Computed values

compound, case, method, remark, projection of the CBM state onto Ge [%], difference in conduction band edge energy between spin channels (minority minus majority) [eV]
InAlP2 (P-4m2) at a substitutional Ge doping level of 1.4×10²¹/cm³ (12.5% of In positions), "chemically ordered alloy, periodic neutral impurities, r2SCAN lattice of the undoped host, spin-orbit coupling neglected", LAK on r2SCAN geometries, not checked against measurements, 9.7, 0.055